Within r2SCAN+U, InTiO3 in P2_1/c, #14 is found to have a ρ_calc of 4.97 g/cm3 and an E_compound − E_competing phases of 18 meV atom⁻¹. Within r2SCAN, Pt2MoO7 in P2_1/c, #14 is found to have a ρ_calc of 9.01 g/cm3, an E_compound − E_competing phases of 38 meV atom⁻¹ and a cohesive energy of 4.83 eV atom⁻¹. Within r2SCAN+U, Zn4TiO5 in Cmc21 is found to have a ρ_calc of 5.60 g/cm3, an E_compound − E_competing phases of 44 meV atom⁻¹ and a N(E_F) of 0.03 per eV per atom. Sc16IrZnGa6Al8 in Fm-3m, #225 was studied in r2SCAN, where its ρ_calc equals 4.47 g/cm3, its E_compound − E_competing phases equals 71 meV atom⁻¹, its cohesive energy equals 4.27 eV atom⁻¹ and its N(E_F) equals 0.41 per eV per atom. BeB4O6(OH)2 in P2_1, #4 was studied in r2SCAN, where its ρ_calc equals 2.87 g/cm3, its E_compound − E_competing phases equals 24 meV atom⁻¹ and its cohesive energy equals 6.04 eV atom⁻¹. Within r2SCAN, BaTeO2(SO4) in P1, #1 is found to have a ρ_calc of 4.54 g/cm3, an E_compound − E_competing phases of 98 meV atom⁻¹ and a cohesive energy of 4.59 eV atom⁻¹. Within r2SCAN, Mn2BN in P6_3/mmc, #194 is found to have a ρ_calc of 6.30 g/cm3, an E_compound − E_competing phases of 620 meV atom⁻¹, a cohesive energy of 4.43 eV atom⁻¹ and a N(E_F) of 0.41 per eV per atom. Within r2SCAN+rVV10, Cu(OH)Br in P2_1/c, #14 is found to have a ρ_calc of 4.43 g/cm3, an E_compound − E_competing phases of 46 meV atom⁻¹ and a cohesive energy of 3.42 eV atom⁻¹. Within r2SCAN, Cu3SiTe in P2/c, #13 is found to have a ρ_calc of 6.60 g/cm3, an E_compound − E_competing phases of 43 meV atom⁻¹, a cohesive energy of 3.78 eV atom⁻¹ and a N(E_F) of 0.24 per eV per atom. Within r2SCAN, LaAl in Cmcm, #63 is found to have a ρ_calc of 4.60 g/cm3, a cohesive energy of 4.17 eV atom⁻¹ and a N(E_F) of 0.77 per eV per atom. Within r2SCAN+rVV10, CuNi4Se5 in Pmma is found to have a ρ_calc of 6.93 g/cm3, an E_compound − E_competing phases of 42 meV atom⁻¹, a cohesive energy of 4.02 eV atom⁻¹ and a N(E_F) of 0.35 per eV per atom. BaLa5Ir3 in C2/m, #12 was studied in r2SCAN, where its ρ_calc equals 7.34 g/cm3, its E_compound − E_competing phases equals 15 meV atom⁻¹ and its N(E_F) equals 0.68 per eV per atom. AgCuRhTiO4 in Pm, #6 was studied in r2SCAN+U, where its ρ_calc equals 6.39 g/cm3, its E_compound − E_competing phases equals 81 meV atom⁻¹ and its N(E_F) equals 0.11 per eV per atom. Within r2SCAN+rVV10, TaC2O6 in Imma, #74 is found to have a ρ_calc of 4.31 g/cm3, an E_compound − E_competing phases of 55 meV atom⁻¹ and a cohesive energy of 6.51 eV atom⁻¹. Within r2SCAN, CsCl-type ScCu is found to have a ρ_calc of 5.31 g/cm3, an E_compound − E_competing phases of -37 meV atom⁻¹, a cohesive energy of 4.22 eV atom⁻¹ and a N(E_F) of 0.62 per eV per atom. Cs2KOsO6 in Pmm2, #25 (no spin) was studied in r2SCAN, where its ρ_calc equals 5.26 g/cm3 and its cohesive energy equals 4.16 eV atom⁻¹. Within r2SCAN+rVV10, Pb3O2 in P4/nmm, #129 is found to have a ρ_calc of 9.28 g/cm3, an E_compound − E_competing phases of 83 meV atom⁻¹, a cohesive energy of 3.94 eV atom⁻¹ and a N(E_F) of 0.22 per eV per atom. Within r2SCAN+rVV10, NiSc2Se5 in P-3m1, #164 is found to have a ρ_calc of 5.04 g/cm3, an E_compound − E_competing phases of 111 meV atom⁻¹ and a cohesive energy of 4.61 eV atom⁻¹. SrHgSn in F-43m was studied in r2SCAN+rVV10, where its ρ_calc equals 7.39 g/cm3, its E_compound − E_competing phases equals 80 meV atom⁻¹, its cohesive energy equals 2.64 eV atom⁻¹ and its N(E_F) equals 0.10 per eV per atom. Within r2SCAN+U, NaMnO2 (sodium manganese(III) oxide) in P2_1/c, #14 is found to have a ρ_calc of 4.29 g/cm3 and an E_compound − E_competing phases of 35 meV atom⁻¹. As measured, NaMnO2 (β, Pmmn) has a density of 4.2 g/cm³. Hf5C2 in Cm, #8 was studied in r2SCAN, where its ρ_calc equals 12.66 g/cm3, its E_compound − E_competing phases equals 20 meV atom⁻¹, its cohesive energy equals 7.36 eV atom⁻¹ and its N(E_F) equals 0.40 per eV per atom. NiZnAsBr in P2_1/m, #11 was studied in r2SCAN+rVV10, where its ρ_calc equals 6.06 g/cm3, its E_compound − E_competing phases equals 46 meV atom⁻¹, its cohesive energy equals 3.29 eV atom⁻¹ and its N(E_F) equals 0.24 per eV per atom. ScInHfS5 in I4_1md, #109 was studied in r2SCAN+rVV10, where its ρ_calc equals 4.49 g/cm3, its E_compound − E_competing phases equals 35 meV atom⁻¹ and its cohesive energy equals 5.19 eV atom⁻¹. Within r2SCAN, Zr2Nb4Mn7 in R-3m, #166 is found to have a ρ_calc of 7.44 g/cm3, an E_compound − E_competing phases of 18 meV atom⁻¹, a cohesive energy of 4.67 eV atom⁻¹ and a N(E_F) of 0.92 per eV per atom. Within r2SCAN, Al2B5 in Cmcm, #63 is found to have a ρ_calc of 2.92 g/cm3, an E_compound − E_competing phases of 26 meV atom⁻¹, a cohesive energy of 5.48 eV atom⁻¹ and a N(E_F) of 0.15 per eV per atom. Zr4Ru in I4/m, #87 was studied in r2SCAN, where its ρ_calc equals 7.47 g/cm3, its E_compound − E_competing phases equals 22 meV atom⁻¹, its cohesive energy equals 6.08 eV atom⁻¹ and its N(E_F) equals 1.11 per eV per atom. Within r2SCAN+rVV10, YbYI5 in C2/m, #12 is found to have a ρ_calc of 5.21 g/cm3, an E_compound − E_competing phases of 10 meV atom⁻¹ and a cohesive energy of 3.64 eV atom⁻¹. Within r2SCAN+rVV10, B6Sb in R-3m is found to have a ρ_calc of 4.30 g/cm3 and a cohesive energy of 5.80 eV atom⁻¹. Within r2SCAN+rVV10, Cu2Ge2MoTe5 in P1, #1 is found to have a ρ_calc of 6.42 g/cm3, an E_compound − E_competing phases of 38 meV atom⁻¹, a cohesive energy of 3.61 eV atom⁻¹ and a N(E_F) of 0.13 per eV per atom. Within r2SCAN, MgBe10C4N2 in R-3m, #166 is found to have a ρ_calc of 2.66 g/cm3, an E_compound − E_competing phases of 10 meV atom⁻¹ and a cohesive energy of 5.24 eV atom⁻¹. Within HSE06, TiTa3WB5O20 in I4_1md, #109 is found to have a ρ_calc of 7.37 g/cm3 and an E_compound − E_competing phases of 37 meV atom⁻¹. Ba2TaO5 in Pnma, #62 was studied in r2SCAN, where its ρ_calc equals 7.14 g/cm3, its E_compound − E_competing phases equals 7 meV atom⁻¹ and its cohesive energy equals 6.33 eV atom⁻¹.